Calculated properties

Compound  System  Functional  Remark  Result
CHC adsorbed on (100)-oriented CoSi with Co/Si termination after predeposition of 12.8 Si atoms/nm²  1.17 nm² cell  rev-vdW-DF2  -  q$_{ads}$ (Bader) -2.72 e; ΔWF on adsorption -0.09 eV; highest adsorbate normal-mode frequency (harmonic approximation) 2943 cm^-1
Mo(CH3NCH2)(N(CH3)2) adsorbed on Mo(111)  -  rev-vdW-DF2  -  q$_{ads}$ (Bader) -0.79 e; Δφ on adsorption at 1.2 nm² per adsorbate -0.69 eV; highest adsorbate normal-mode frequency (harmonic approximation) 3005 cm^-1
EtCOOH adsorbed on amorphous SiO2 with 2.1 OSiMe3 and 2.1 OH per nm²  coverage 0.69 per nm², intact  r²SCAN+rVV10  distant slab atoms move, so it may depend on the cell's size; one small patch, and a learned potential made the glass; the surface is metastable, as it has a lower form; at best metastable, as a reacted form is lower in r2SCAN+rVV10  adsorbate net charge from Bader analysis 0.01 e; shift in the local vacuum level above the surface upon adsorption -0.18 eV
Al(acac) adsorbed on Rh(111)  acac: acetylacetonate  rev-vdW-DF2  -  q$_{ads}$ (Bader) 1.19 e; Δφ on adsorption at 1.01 nm² per adsorbate -1.33 eV; highest adsorbate normal-mode frequency (harmonic approximation) 3121 cm^-1
CH$_{3}$C(O)NCH adsorbed on the Ir (111) facet  -  rev-vdW-DF2  -  q$_{ads}$ (Bader) -0.48 e; Δφ on adsorption at 1.03 nm² per adsorbate -1.28 eV; highest adsorbate normal-mode frequency (harmonic approximation) 3068 cm^-1
HfCl$_{4}$ on non-crystalline HfO$_{2}$ with 6.7 F per nm²  coverage 0.84 per nm², intact  r²SCAN+rVV10  one small patch, and a learned potential made the glass; the surface is metastable, as it has a lower form; a bond of the surface opens  adsorbate net charge from Bader analysis 0.00 e; shift in the local vacuum level above the surface upon adsorption 0.76 eV
H$_{2}$O adsorbate on Al-terminated RuAl(100) bearing 20.5 O atoms nm⁻²  1.07 nm² cell  rev-vdW-DF2  the surface itself rearranges; the layer has a lower arrangement that the search missed; may include a further rebuilding of the surface  q$_{ads}$ (Bader) -0.04 e; ΔWF on adsorption -0.52 eV; highest adsorbate normal-mode frequency (harmonic approximation) 3622 cm^-1
(3-aminopropyl)triethoxysilane adsorbed on Si(100)-(2×1), with one Cl on each dimer atom  coverage 0.42 per nm², intact  r²SCAN+rVV10  -  adsorbate net charge from Bader analysis 0.05 e; shift in the local vacuum level above the surface upon adsorption -0.82 eV
O(ads) on Ru(0001) predosed with O to 7.5 atoms per nm²  1.59 nm² cell  rev-vdW-DF2  -  q$_{ads}$ (Bader) -0.77 e; ΔWF on adsorption 0.11 eV; highest adsorbate normal-mode frequency (harmonic approximation) 566 cm^-1
PF adsorbed on the Pt (111) facet  -  rev-vdW-DF2  -  q$_{ads}$ (Bader) 0.47 e; Δφ on adsorption at 1.29 nm² per adsorbate -0.06 eV; highest adsorbate normal-mode frequency (harmonic approximation) 838 cm^-1
Sc(cyclo[CCHCHCHCH])Cp adsorbed on Sc/Si-terminated ScSi(010) (axes c < a < b)  -  rev-vdW-DF2  the program warned about an electronic state  q$_{ads}$ (Bader) -0.89 e; Δφ on adsorption at 1.6 nm² per adsorbate -0.03 eV; highest adsorbate normal-mode frequency (harmonic approximation) 3135 cm^-1
cyclo[CH2CH2CHCHCH] adsorbed on Mo/N-terminated β-Mo2N(001)  -  rev-vdW-DF2  -  q$_{ads}$ (Bader) -0.83 e; Δφ on adsorption at 1.08 nm² per adsorbate -0.54 eV; highest adsorbate normal-mode frequency (harmonic approximation) 3041 cm^-1
HfCp(NMe2)3 adsorbed on hydroxylated bixbyite Y2O3(111), with 3.1 bridging OH per nm²  coverage 0.52 per nm², intact  r²SCAN+rVV10  a bond of the surface opens  adsorbate net charge from Bader analysis -0.17 e; shift in the local vacuum level above the surface upon adsorption 0.35 eV
PCl$_{3}$ on a β-Si$_{3}$N$_{4}$(0001) substrate with NH$_{2}$ and NH areal densities of 6.0 and 6.0 nm⁻², respectively  coverage 0.67 per nm², intact  r²SCAN+rVV10  -  adsorbate net charge from Bader analysis -0.12 e; shift in the local vacuum level above the surface upon adsorption 0.59 eV
SiH(NMe2)3 adsorbed on TiN(111), with a full layer of O in the places of the next N  coverage 1.08 per nm², intact  r²SCAN+rVV10  an idealized termination; at best metastable, as a reacted form is lower in r2SCAN+rVV10; a bond of the surface opens  adsorbate net charge from Bader analysis 0.22 e; adsorbate-induced work-function shift, Δφ -3.08 eV
Ti(OiPr)4 adsorbed on a free monolayer of MoS2, with one top S in 16 missing  coverage 0.72 per nm², intact  r²SCAN+rVV10  -  adsorbate net charge from Bader analysis -0.02 e; shift in the local vacuum level above the surface upon adsorption -0.64 eV